First-principles data

(114)-oriented CrFe2Co4Pt9 surface (P4/mmm); RPBE; energy of hydrogen adsorption with the revised Perdew–Burke–Ernzerhof (RPBE) functional: -0.35 eV; OH adsorption energy using the revised PBE functional of Hammer, Hansen and Nørskov: -0.03 eV; H adsorption energy minus OH adsorption energy (RPBE): -0.32 eV
(100)-oriented AlTi7N8 surface (Fm-3m); RPBE; energy of hydrogen adsorption with the revised Perdew–Burke–Ernzerhof (RPBE) functional: -0.10 eV
(001)-oriented Co2CuTe surface (P4mm); RPBE; energy of hydrogen adsorption with the revised Perdew–Burke–Ernzerhof (RPBE) functional: 0.01 eV; CO adsorption energy using the revised PBE functional of Hammer, Hansen and Nørskov: 0.00 eV; H adsorption energy minus CO adsorption energy (RPBE): 0.01 eV
ScAl19As20 (P-4); RPBE; energy of hydrogen adsorption with the revised Perdew–Burke–Ernzerhof (RPBE) functional: 0.69 eV